Formula, Symmetry, Method, Maximum dynamically screened moment of a d shell in the paramagnetic state [μB], Maximum instantaneous local moment of a d shell [μB], Quasiparticle mass enhancement
ZrHf2Mo, P4/mmm, PBEsol+DMFT, 0.212, 1.740, 1.055